crystal, space group, system, method, remark, result
HfTa2NbC3, R3m, -, MS0, -, density of states within about 0.2 eV of the Fermi energy 0.507 states/eV per atom
PtCo4Pd, P3m1, same cell size and shape as FeCo4Pd, SCAN+rVV10, -, density of states within about 0.2 eV of the Fermi energy 0.633 states/eV per atom; spin polarization near the Fermi level -55.87 %; largest local spin magnetic moment μ_spin 1.950 μB
W5Al, C2/m, -, DFT-r2SCAN, -, density of states within about 0.2 eV of the Fermi energy 0.506 states/eV per atom; G_H 130.4 GPa; VRH Young's modulus 337.0 GPa; isotropic Poisson ratio (VRH) 0.292; aggregate compressional wave velocity V_P 5.157 km/s; polycrystalline transverse sound velocity 2.797 km/s
SrYZn2Ga2, P-3m1, -, optB88-vdW, -, density of states within about 0.2 eV of the Fermi energy 0.396 states/eV per atom
Ta3Nb2C5, Immm, +0.75% biaxial strain in the (010) plane, DFT-PBEsol, -, density of states within about 0.2 eV of the Fermi energy 0.335 states/eV per atom; E(ε) − E(0) 3.274 meV per atom; average in-plane stress (tensile positive) 6.183 GPa
Ag2Al, Cmmm, uniaxially strained by -0.5% along [010], DFT-PBEsol, -, density of states within about 0.2 eV of the Fermi energy 0.259 states/eV per atom
AgCu, P4/mmm, uniaxially strained by -2% along [100], LAK, "doubtful: the k-mesh, or the interpolation on it, may be too coarse", density of states within about 0.2 eV of the Fermi energy 0.270 states/eV per atom
TaWS4, P-6m2, -, rSCAN, -, density of states within about 0.2 eV of the Fermi energy 0.399 states/eV per atom
MnFe2, Fmmm, -, DFT-r2SCAN, -, density of states within about 0.2 eV of the Fermi energy 0.785 states/eV per atom; mean magnitude of the group velocity on the Fermi surface 3.613 10⁵ m/s; spin polarization near the Fermi level 48.62 %; largest local spin magnetic moment μ_spin 2.410 μB
ZrNb6Au, Amm2, same cell size and shape as TaNb6Au, DFT-PBEsol, -, density of states within about 0.2 eV of the Fermi energy 0.873 states/eV per atom
CaScSb2, I4/mmm, +3.6% isotropic strain within the (001) plane, r2SCAN+rVV10, -, density of states within about 0.2 eV of the Fermi energy 0.664 states/eV per atom; E(ε) − E(0) 19.14 meV per atom; average in-plane stress (tensile positive) 2.820 GPa
SbBS, R-3m, -, DFT-r2SCAN, -, density of states within about 0.2 eV of the Fermi energy 0.131 states/eV per atom
V2PdCu, P4/mmm, "+1.5% shear, axes [001] and [110]", DFT-HSE06, -, density of states within about 0.2 eV of the Fermi energy 0.598 states/eV per atom; mean magnitude of the group velocity on the Fermi surface 4.268 10⁵ m/s; E(ε) − E(0) 1.056 meV per atom; shear stress 1.712 GPa
FeMgIn3, Pm-3m, -, AM05, not the ground state; doubtful, density of states within about 0.2 eV of the Fermi energy 0.592 states/eV per atom
CrCo2PdN, P4/mmm, uniaxially strained by +0.8% along [001], DFT-PBEsol, -, density of states within about 0.2 eV of the Fermi energy 1.148 states/eV per atom; spin polarization near the Fermi level 5.56 %; largest local spin magnetic moment μ_spin 1.740 μB
Zr2Co3Ni, R-3m, +1.5% isotropic strain within the (10-10) plane, DFT-PBEsol, -, density of states within about 0.2 eV of the Fermi energy 1.294 states/eV per atom; E(ε) − E(0) 6.633 meV per atom; average in-plane stress (tensile positive) 5.116 GPa